Calculated properties

compound, space group, theory, remark, result
O5S2Sc2Ti2, No. 139, r2SCAN shifted to the HSE06 gap, -, ordinary refractive index at 589 nm 2.73; refractive index nc at 589 nm 2.76
ordered BaIn1.5Ga0.5, No. 8, r2SCAN meta-GGA, -, L* 82; CIE a* 1; b* value -2; C* 2
ScAu3Al, C2/m, r2SCAN meta-GGA, -, electronic density of states at the Fermi level N(EF) 0.23 per eV per atom
Na2CaCoCl6, R3, HSE06 hybrid DFT, -, size of the largest magnetic moment inside any cobalt atomic sphere 2.71 Bohr magnetons
Hf3Cu4Zn2, C2/m, r2SCAN meta-GGA, -, electronic density of states at the Fermi level N(EF) 0.64 per eV per atom
AgCl6Fr2Mo, No. 225, r2SCAN+U+rVV10, -, absolute value of the nuclear quadrupole coupling constant of chlorine 27.3 MHz; position of the highest-frequency peak in the chlorine NQR spectrum 13.6 MHz
MoNbW, No. 107, r2SCAN meta-GGA, -, mean Bader basin volume V_Bader of Nb 14.5 Å^3; mean Bader basin volume V_Bader of W 18.3 Å^3; mean Bader basin volume V_Bader of Mo 16.6 Å^3
CaPd5Ga7, Imm2, r2SCAN meta-GGA, -, bare conduction-electron plasma energy Ep 3.66 eV; lowest bare plasma energy over all polarisations 3.00 eV; position of the lowest plasmon resonance 14.31 eV; plasmonic FOM (−Re ε/Im ε) at 633 nm 0.49; solar absorptivity of the opaque material 35 %; visible light transmittance of a 10 nm film 27 %
InPaBr6, C2/m, r2SCAN+rVV10 shifted to the HSE06 gap, -, "calculated onset energy in excess of the band gap Eg 0.39 eV; direct absorption edge (α = 10 μm⁻¹) 3.14 eV; direct absorption coefficient at 589 nm 0.00 per μm; ideal solar cell efficiency η (thickness L = 0.5 μm, direct absorption) 6.9 %"
Ag2Br2ClRb, No. 11, HSE06 hybrid DFT, -, calculated E_gap 2.97 eV
Ge4La2Pd3Sc, No. 115, r2SCAN meta-GGA, "metallic, and in good metals electrons carry most of the heat", B/G ratio 2.65; longitudinal sound velocity 4.54 km/s; shear wave velocity 2.27 km/s; Debye sound velocity vD 2.55 km/s; T_Debye 278 K; theoretical minimum κL 0.68 W/(m·K)
MgZn11Ga, C2/m, r2SCAN meta-GGA, -, imaginary part of the dielectric constant due to interband transitions at 3 eV 10; imaginary part of the dielectric constant due to interband transitions at 5 eV 2.0